CH3-precovered (7.8 nm⁻²), Si-terminated NbSi2(10-12) with adsorbed SiHCl2, simulation cell of 1.53 nm² in the surface plane by r²SCAN+rVV10//rev-vdW-DF2 (remark: the same calculation in rev-vdW-DF2 missed its lab check on clean surfaces; the surface itself rearranges; may include a further rebuilding of the surface) -> formation energy (gas-phase references: HCl, SiH4, H2) -1.73 eV, adsorption energy difference from the bare surface (positive if weaker) 0.85 eV
aqueous reaction SiF3-N(SiH3)2 + OH⁻ (Si–N scission, SiN_x cluster model), explicit solvation by 4 further H2O, 1 mol dm⁻³ etchant, by an associative mechanism by PBE0-D3(BJ)/SMD//B3LYP-D4 (remark: this method missed its lab check; ωB97M-V's Si-N barriers are far below those from measured etch rates) -> Gibbs energy of activation at 25 °C taken as the largest increase from the reactants or any preceding minimum 73.5 kJ mol⁻¹, log₁₀(k_TST/s⁻¹) per bond (25 °C, [etchant] = 1 M) -0.1
Sn replacing Si at the (113) twin boundary in C54-phase TiSi2, A = 0.72 nm² per solute, unit cell set with c > b > a by RPBE (remark: not checked against measurements; the fracture surfaces are metastable) -> effect of solute on work of separation, per solute atom, Rice-Wang (positive = cohesion-enhancing, negative = embrittling), ground-state solute site on either fracture surface -0.66 eV
wurtzite GaN (space group P63mc, #186), Mn–As complex (MnGa–AsN), charge +1, spin 3/2, about Cs symmetry, nucleus: Ga with 4 N at 1.91 to 1.97 Å, 2.84 Å from the atom with the most spin, mean of 2 alike by DD-PBE0 on HSE06 geometries (remark: the isotropic part lacks core polarization) -> A_iso(⁶⁹Ga) 13.5 MHz, Ga-69 dipolar hyperfine constant A_dip (A∥ = A_iso + 2A_dip) 1.03 MHz
fluorinated (-111)-oriented slab of monoclinic ZrO2 with 18.0 × 10¹⁴ fluorine atoms per cm², reaction Zr(OCH3)3* + F* + CH3OH(g) → Zr(OCH3)4* + HF(g) at a top Zr atom (originally bonded to 6 F; already out on the surface, 6.4 Å from its lattice site), restructured surface, 1.33 nm² supercell by r²SCAN+rVV10 (remark: not checked against measurements; includes a rearrangement of the surface; the surface has many rebuilt forms, and lower ones may exist; the surface is metastable, as it has a lower form) -> reaction energy ΔE for taking up the ligand 0.35 eV
O interstitial at the a-SiO2/a-InGaZnO4 interface, structural model 2, depth of 0.4 Å in amorphous SiO2 from interface 2, 2 O neighbor(s) in charge state +2, 1 Si and 2 Zn neighbor(s) in charge state -2 by r²SCAN (remark: one site in one model; shallow levels aren't counted; includes a wider rearrangement of the stack; the defect moves or rebonds away from this site) -> thermodynamically stable charge state with EF at the valence band maximum of amorphous InGaZnO4 2 e, q(EF = E_CBM), a-InGaZnO4 -2 e
HfO2/SiO2 gate stack on Si0.75Ge0.25(001) biaxially strained to Si, Si atom (bonded to 1 H at 1.49 Å, 2 O at 1.63 Å and 1 Ge at 2.46 Å; bonded to the added H; 0.5 Å into the amorphous SiO2 from the Si0.75Ge0.25/SiO2 interface at the channel's upper face) at interstitial H (charge 0; spin moment 1 μB; 1.4 Å into the amorphous SiO2 from the Si0.75Ge0.25/SiO2 interface at the channel's upper face) in a stack by PBEsol ΔSCF on HSE06 geometries (remark: atoms' shifts narrowly missed their lab check; one small model of the interface; the alloy is an ordered stand-in; the mean of any spin-split line; the frozen core made Si's shifts 12% too large in test molecules; includes this model's interface dipole) -> ΔEB(Si 2p) with respect to the mean EB inside the Si0.75Ge0.25 without the defect 1.82 eV
Mo(110)/w-Al0.67Sc0.33N(0001)/Mo(110) capacitor in short circuit, 8 cation planes thick, ordered alloy with zigzag chains of the rarer cation, bcc Mo strained to fit the film, abrupt single-domain model, with 1/3 N removed and 1/3 O added for each outermost cation at its top interface by LDA on r²SCAN+rVV10 geometries (remark: not checked against measurements) -> polarisation-induced change in mean electron barrier Δφn (both interfaces, up state minus down state) -0.28 eV, up-polarity energy with respect to down polarity -0.31 J m-2